DFT results

## tantalum sulfide TaS2, freestanding sheet, biaxially strained in plane by +0.8%
PET-MAD-S 1.6 (machine-learned potential) results
energy difference ΔE with respect to the unstrained lattice: 0.938 meV/atom
average in-plane stress (tensile positive): 0.563 N/m